Computed values

r2SCAN molecular dynamics predicts that the recoil ejection of HfBr2 from the surface of m-HfO2(-111) surface, modified from bare by replacing O with 2 Br (5.3 nm⁻²) (HfBr2 launched outward along the surface normal with 12.2 eV, all its atoms moving at one velocity, 3 Hf-Br and 1 Hf-O surface bonds, Hf 2.07 Å below the highest atom, 1.31 nm² cell at 0 K, single run) (remark: may be off, as the trajectory didn't conserve energy well) has a gain in potential energy (at 220.09 fs) of 5.91 eV, a gain in potential energy (at 272.49 fs) of 6.45 eV and a gain in potential energy (at 326.73 fs) of 6.46 eV.